Computed values

When adsorbed cyclo[CH2CH2CHCHCH] on η2-phase CuAl(001) with Al/Cu termination (lattice axes ordered b < c < a) is calculated with rev-vdW-DF2, the shortest bond from adsorbate C to surface Al is 2.03 Å and the longest C-C bond length within the adsorbate is 1.56 Å.